When gaseous RhCp(CO)(CNMe) (name: carbonyl(cyclopentadienyl)(methyl isocyanide)rhodium) is calculated with ωB97X-D3(BJ), the shortest Rh-C distance (center to ligand) is 1.843 Å, the longest Rh-C distance (center to ligand) is 2.301 Å, the C-Rh-C angle is 90 degrees, the smallest C-Rh-Cp angle is 133 degrees and the largest C-Rh-Cp angle is 137 degrees.